Computed values

## BaBiO(BO3) (Pnma, No. 62)
r2SCAN results
B0: 54 GPa

## Sr2ZrRh4Sb3 (P-4m2, No. 115)
r2SCAN results
B0: 108 GPa

## Ta2SiTe4 (P21/c, No. 14)
r2SCAN+rVV10 results
B0: 42 GPa

## V4MoPt5 (P4/mmm)
r2SCAN results
B0: 212 GPa

## Sc4Pd5Al (P4/mmm, No. 123)
r2SCAN results
B0: 128 GPa

## YZr3N4 (Pm-3m, No. 221)
r2SCAN results
B0: 238 GPa

## CsRb5Br6 (C2/m, No. 12)
r2SCAN+rVV10 results
B0: 15 GPa

## CaTiPt2Zn (I-4m2)
r2SCAN results
B0: 113 GPa

## Ti4PdAl5 (P4/mmm, No. 123)
r2SCAN results
B0: 123 GPa

## Sc2TiO5 (Cmcm, No. 63)
r2SCAN results
B0: 176 GPa

## Ag2Au9Sn (P4/mmm, No. 123)
r2SCAN results
B0: 129 GPa

## Ba2PtSi3 (Pmm2, No. 25)
r2SCAN results
B0: 66 GPa

## LaFeSi2 (Cmcm, No. 63)
r2SCAN results
B0: 96 GPa

## MnCo (Imma)
r2SCAN results
B0: 139 GPa

## HoCuPb (P63mc, No. 186)
r2SCAN results
B0: 79 GPa

## ScPdIn2 (I4/mmm, No. 139)
r2SCAN results
B0: 84 GPa